{"formula": "the aqueous oxidation of the Al-As bond of AlCl2(H2O)-AsH2 (a cluster model of AlAs) by Br2", "case": "3 further explicit waters, etchant at 1 mol/L, multistep oxidation", "xc": "ωB97M-V/SMD//B3LYP-D4", "remark": "this method missed its lab check; no saddle was found, so a constrained structure stands in for it; includes the metal's uptake of water; the metal may hold too few waters", "electronic energy of the first transition state relative to the separated reactants (As-Br forms and Br-Br breaks) [kJ/mol]": -46.0}
{"formula": "aqueous-phase acidic Si–F hydrolysis with H3O⁺ in a Si(SiH3)3–F cluster representing silicon after halogen etching", "case": "with 4 extra explicit water molecules and 1 M etchant, via an associative route", "xc": "ωB97M-V/SMD//B3LYP-D4", "remark": "this method missed its lab check; no saddle was found, so a constrained structure stands in for it; probably too high, as the hydronium must stay beside the bond", "electronic energy of the first transition state (Si-O bond formation) relative to the separated reactants [kJ mol⁻¹]": 19.4}
{"formula": "NH2O⁻-mediated Si–O bond scission in the SiO2 model cluster Si(OSiH3)2(OH)-OSiH3 in water", "case": "with 3 extra explicit water molecules and 1 M etchant, via an associative route", "xc": "ωB97M-V/SMD//B3LYP-D4", "remark": "this method missed its lab check", "E_elec rel. to isolated reactants (TS1, Si-O formation, 2 × H transfer) [kJ mol⁻¹]": -37.9}
{"formula": "HF2⁻-mediated Si–O bond scission in the SiO2 model cluster SiF3-OSiH3 in water", "case": "with 2 extra explicit water molecules and 1 M etchant, via an associative route", "xc": "ωB97M-V/SMD//B3LYP-D4", "remark": "this method missed its lab check; no saddle was found, so a constrained structure stands in for it", "electronic energy of the first transition state (Si-F bond formation) relative to the separated reactants [kJ mol⁻¹]": -24.9}
{"formula": "aqueous cleavage of the Si-O bond of SiF-O at a corner of the cube Si8O12, whose other corners bear H (a cluster model of SiO2) by water", "case": "microsolvated by 3 additional waters, in pure water, associative channel", "xc": "ωB97M-V/SMD//B3LYP-D4", "remark": "this method missed its lab check", "electronic energy of the first transition state (Si-O bond formation) relative to the separated reactants [kJ mol⁻¹]": -5.0, "electronic energy of the adduct intermediate relative to the separated reactants [kJ mol⁻¹]": -5.9, "electronic energy change from the separated reactants to the second transition state, in which the Si–O bond is cleaved and 2 H transfers take place [kJ mol⁻¹]": 31.1}
{"formula": "aqueous cleavage of the Ge-O bond of Ge(GeH3)3-OGeH3 (a cluster model of germanium's native oxide) by F⁻", "case": "with 3 extra explicit water molecules and 1 M etchant, via an associative route", "xc": "ωB97M-V/SMD//B3LYP-D4", "remark": "this method missed its lab check; no saddle was found, so a constrained structure stands in for it", "electronic energy of the first transition state (Ge-F bond formation) relative to the separated reactants [kJ mol⁻¹]": -3.1, "second-step (Ge–O bond scission) transition-state electronic energy relative to the reactants at infinite separation [kJ mol⁻¹]": 13.9}